Formula  Symmetry  Case  Theory  Remark  Result
VMn2O4  C2/m  -  HISS  not the ground state  net spin moment 1.57 μB per atom
Sr6Ca2N4Se  R3m  +1.6% biaxial strain in the (0001) plane  HSE06  -  out-of-plane strain normal to (0001) -1.110 %
InCoNiSc  F-43m  lattice parameters set to ScIrCoIn values  r²SCAN  -  mean nearest-neighbour distance 2.733 angstrom; average distance from the Ni site to its 8 nearest neighbors 2.733 angstrom
B4P2AsSb  P-4m2  -  GFN1-xTB (tight binding)  -  VRH shear modulus G 114.4 GPa; isotropic Young's modulus in the Voigt–Reuss–Hill (VRH) scheme 272.8 GPa; elastic stiffness coefficient c11 323.3 GPa; elastic stiffness coefficient c12 34.71 GPa; elastic stiffness coefficient c13 87.10 GPa; elastic stiffness coefficient c33 265.4 GPa
Ba2Mg2O2SeTe  P3m1  -  r²SCAN+D3(BJ)  -  hole effective mass (harmonic mean over directions) 0.527 m_0
GaAuTi  F-43m  lattice parameters set to HfAuGa values  MS2  -  calculated direct band gap 0.886 eV
Mg4NaSb3  P4/mmm  pressure: 2 GPa  rSCAN  -  average volume per atom 27.6 A^3/atom
ordered Sr0.5Ca0.5Sc2O4  F-43m  under biaxial strain of +2.25% in the (110) plane, other dimensions fixed  r²SCAN  -  lowest optical-branch frequency at the BZ center (negative for an imaginary mode) 149.2 cm⁻¹